Calculations on HgGa4Bi4Te in R3m with PET-OMat-S (machine-learned potential) yield a cell volume per atom of 34.5 A^3/atom. Calculations on ordered Mg1.5Zn0.5Ag in P4/mmm with r2SCAN+SOC yield a cell volume per atom of 17.8 A^3/atom.